Simulation summary

Crystal	Symmetry	Method	Elastic constant C44 [GPa]	Poisson's ratio (Hill average)	Longitudinal speed of sound in a polycrystal [km/s]	Transverse speed of sound in a polycrystal [km/s]	Elastic Debye temperature [K]
Co2IrSi3	P4/mmm, #123	MACE-MPA-0 (machine-learned potential)	58.24	0.413	5.982	2.303	345.3
Mo2Al	P-3m1, #164	SevenNet-l3i5 (machine-learned potential)	21.96	0.431	5.608	1.956	266.5